Computed values

r2SCAN run on non-crystalline InGaZnO4 formed by cooling at 270 kelvin per picosecond, O atom (bonded to 3 In and 1 Zn; 3.62 Å from the defect) at interstitial H (charge -1; as H on metal; nearest metals Ga at 1.8 Å, Zn at 1.8 Å, Zn at 2.0 Å, Ga at 2.7 Å and In at 3.5 Å) (remark: not checked against measurements; a learned potential made the glass; usually not the lowest form at this charge; without the cell's charged background, about 0.2 eV higher per unit of positive charge; with the core hole its sign may differ) finished: O 1s BE shift (initial state only) vs. mean O BE of the defect-free film = 0.28 eV, initial-state ΔBE(O 1s) vs. the same atom without the defect = 0.34 eV